DFT results

According to vdW-DF-cx, HfAl (P-6m2, No. 187) has an average volume per atom of 19.3 A^3/atom.
At the MACE-MPA-0 (machine-learned potential) level, ordered CuS0.25Se0.25Te0.5 (P3m1, No. 156) shows a softest optical mode frequency at q = 0 (negative if unstable) of 31.98 cm^-1.
According to HSE06@PBE, Ge3SiO8 (R-3) (-2% biaxial strain in the (10-10) plane) has a calculated energy gap of 3.86 eV.
At the MACE-MPA-0 (machine-learned potential) level, CoPdNi2Ge4 (Pm, No. 6) (remark: without LO-TO splitting) shows a top zone-centre optical mode of 258 cm^-1.